Computed values

We ran PBE on monoclinic MgZnCd4O6 [C2, no. 5] and found that its ΔE_mix vs. C2 MgZn5O6 and C2 MgCd5O6 is 7.887 meV/atom.